compound & space group & system & theory & remark & calculated band gap [eV] \\
\hline
(10$\bar{1}$0)-oriented hexagonal La$_2$Cu$_3$Ga$_6$ surface & P$\bar{6}$2m, hexagonal & slab thickness = 19.7 Å & HISS & - & 0.00 \\
monoclinic scandium oxyiodide (ScOI) & C2/m, monoclinic & two-dimensional crystal, 2L & HSE06+D3 & - & 3.11 \\
(100)-oriented tetragonal Mg$_4$PtCu surface & I422, tetragonal & slab thickness = 6.4 Å & HSE12s & - & 0.00 \\
BaNi2Si & R-3m & (10-10) surface, 11.6 Å film & HISS & - & 0.00 \\
(11$\bar{2}$0)-oriented trigonal Ti$_3$Pt$_2$NiGe$_3$ surface & P3m1, trigonal & slab thickness = 8.2 Å & PBEsol & doubtful: the gap is so narrow that the bands may be crossed or inverted & 0.09 \\
orthorhombic CsRbNiBi$_2$ & Cmcm, orthorhombic & - & SCAN0 & - & 1.66 \\
AgSn2Bi & Cmcm & (001) surface, 17.1 Å film & PBEsol & - & 0.00 \\
rhombohedral SrCa$_2$In$_4$O$_9$ & R32, rhombohedral & - & HSE06 & - & 3.09 \\
TaNb2Co9 & R-3m & (0001) surface, 12.3 Å film & HSE06 & - & 0.00 \\
monoclinic Mg$_3$Zn$_4$Cd$_2$Se$_9$ & Cm, monoclinic & - & PBEsol & - & 1.26 \\
orthorhombic Cd$_2$HgZnTe$_4$ & Amm2, orthorhombic & - & MN12-SX & - & 1.03 \\
Nb5Al3 & - & (101) film, about 11 Å thick & LDA & - & 0.00 \\
(11$\bar{2}$0)-oriented trigonal MgPbSnS$_3$ surface & P3m1, trigonal & slab thickness = 7.9 Å & r2SCAN & - & 1.64 \\
(100)-oriented tetragonal MgZn$_4$Se$_5$ surface & I$\bar{4}$, tetragonal & slab thickness = 9.0 Å & HSEsol & - & 2.16 \\
orthorhombic TiTa$_5$W$_6$ & Immm, orthorhombic & - & PBEsol & - & 0.00 \\
(010)-oriented monoclinic Ca$_2$MnBiO$_6$ surface & C2/m, monoclinic & slab thickness = 5.6 Å & r2SCAN+rVV10 & not the ground state & 0.79 \\